amorphous InGaZnO$_{4}$ quenched at 270 K/ps, O atom (bonded to 2 In and 1 Ga; 3.77 Å from the defect) at an O vacancy (charge 0; the missing O was bonded to 1 In and 2 Zn; nearest metals Zn at 1.7 Å, Zn at 1.7 Å, In at 2.5 Å, Ga at 3.6 Å and Zn at 3.6 Å)
functional: HSE06 on r²SCAN geometries
remark: such values missed their lab check; a learned potential made the glass
C_Q (e²qQ/h) of ¹⁷O: 4.69 MHz